First-principles data

Crystal	Symmetry	Case	Method	Remark	Result
(100)-oriented MnPrSi surface	P4/nmm, no. 129	3.9 Å thick layer	DFT (PBEsol)	-	net magnetization 1.72 μ_B/atom
Hf2TiRu6Fe3C3	C2/m	-	PET-OMat-S (machine-learned potential)	-	K$_0$ 238 GPa
In3Ga5N4As4	P3m1	-	DFT (PBEsol)	-	VRH shear modulus G 38.07 GPa; polycrystalline Young's modulus (Hill) 99.65 GPa; second-order elastic constant C$_{11}$ 134.4 GPa; second-order elastic constant C$_{12}$ 55.39 GPa; second-order elastic constant C$_{13}$ 56.26 GPa
(11$\bar{2}$0)-oriented Pd$_2$Co$_3$Fe surface	P3m1, no. 156	3.9 Å thick layer	DFT (LDA)	-	net magnetization 1.51 μ_B/atom
(100)-oriented SnRaLi$_2$Se$_4$ surface	I$\bar{4}$2m, no. 121	7.1 Å thick layer	TASK	-	IP 6.24 eV
SnNiSb	R$\bar{3}$m, no. 166	-	DFT (LDA)	-	volume 19.9 A^3/atom
Pd$_4$RhTi$_5$	P4/mmm, no. 123	-	DFT (PBEsol)	-	K$_0$ 180 GPa
(100)-oriented Cu$_2$SiS$_3$ surface	Cmc2$_1$, no. 36	10.8 Å thick layer	DFT (PBEsol)	-	specific surface energy 0.26 J/m2
Au6AgSn8	R-3	-	N12	doubtful: it includes the strain energy of another functional's geometry	formation energy -0.10 eV/atom
In$_2$TeSe	P$\bar{3}$m1, no. 164	2D slab, thickness of 2 layers	rev-vdW-DF2	-	electron affinity 4.96 eV
InZnSc$_6$	P4/mmm, no. 123	neutral missing In atom (VIn), supercell of 32 atoms	DFT (r2SCAN)	-	density of states N(E) averaged over approximately E$_F$ ± 0.4 eV 1.405 states/eV per atom
CePdGa6	P4/mmm	Ge substituting for Ga (next to 5 Ga), 1 in 24	BEEF-vdW	-	density of states N(E) averaged over approximately E$_F$ ± 0.4 eV 0.942 states/eV per atom; spin polarisation in the vicinity of the Fermi level 56.74 %; maximum local spin moment 0.836 μB